Compound & Space group & System & Method & Remark & Result & experimental value \\
\hline
Sc2CuC2 & C2/m & -3% uniaxial strain along [001] & hybrid DFT (HSE06) & - & theoretical band gap 0.00 eV & - \\
CdHg$_4$SeTe$_4$ & Imm2 & under biaxial strain of -2% in the (001) plane & hybrid DFT (HSE06) & - & average volume per atom 33.5 Å³/atom & - \\
GeHfO$_3$ & P4mm & - & optB88-vdW & - & average volume per atom 14.0 Å³/atom & - \\
Co$_3$Cu$_7$ & Cm & - & hybrid DFT (HSE06) & doubtful: it includes the strain energy of another functional's geometry & formation enthalpy 0.08 eV/atom & - \\
Mg$_3$IrAu$_2$ & P4/mmm & - & hybrid DFT (HSE06) & - & theoretical band gap 0.00 eV & - \\
Pt$_{12}$Ni$_2$Ru & I4/m & - & PBEsol+DMFT & - & maximum PM-phase persistent d-shell moment 0.380 μ_B; highest instantaneous on-site magnetic moment of the d electrons 1.637 μ_B; quasi-particle mass in units of the bare band mass 1.260 & - \\
NbWMoSe6 & P3m1 & - & rVV10 & - & average volume per atom 21.7 Å³/atom & - \\
Ge$_3$Si$_3$C$_4$ & R3m & at 1 GPa & r2SCAN+rVV10 & - & unit-cell edge length a 2.906 Å; c-axis length 53.06 Å; crystal density 4.496 g/cm³; ⟨d$_{NN}$⟩ 1.971 Å; d$_{min}$(C–first shell) 1.749 Å; maximum distance from C to its first-shell neighbors 1.975 Å & - \\
Ba$_2$Mo$_3$O$_8$ & C2/m & - & DFT (r2SCAN) & - & formation enthalpy -2.41 eV/atom & - \\
YSiTe$_3$ & P$\bar{3}$1m & - & rev-vdW-DF2 & - & formation enthalpy -0.75 eV/atom & - \\
zinc telluride (ZnTe) & - & +2.25% shear, axes [110] and [001] & SG4 & - & electron effective mass m* 0.09 m_0 & unstrained ZnTe (cubic, F-43m): electron mass 0.122 m_e \\
Pb5S6 & C2/m & - & DFT (PBEsol) & - & average volume per atom 26.2 Å³/atom & - \\